Calculated properties

crystal; symmetry; case; theory; Rh self-force constant along the softest principal axis [eV/Å²]; Rh self-force constant in the principal direction of intermediate stiffness [eV/Å²]; largest eigenvalue of the on-site force-constant matrix of Rh [eV/Å²]
wurtzite ZnO; P63mc; Rh on Zn's site, neutral, 3 unpaired electrons; DFT-PBEsol; 7.4; 7.5; 7.5